Q: What does MACE-MPA-0 (machine-learned potential) give for Heusler MnNi₂Sn (-2.25% biaxial strain parallel to (111), zero out-of-plane strain)?
A: The E(ε) − E(0) is 16.89 meV atom⁻¹ and the mean in-plane stress σ∥ (positive = tensile) is -9.191 GPa.

Q: What does PBE give for HgNi₂Pr (space group Pnma, no. 62)?
A: The unit-cell edge length a is 7.006 Å, the b is 6.433 Å and the c-axis lattice parameter is 6.948 Å.

Task: estimate the r2SCAN result for C₃Ge₂ (space group R3̄m, no. 166).
Answer: density of states within about 0.2 eV of the Fermi energy 0.156 states/eV per atom

Task: estimate the PBE result for copper divanadate (space group C2/m, no. 12) ([100]–[010] shear strain: +2.25%).
Answer: avg. NN distance rNN 1.749 Å, minimum first-shell distance around V 1.684 Å and longest V–neighbour distance in the first coordination sphere 1.786 Å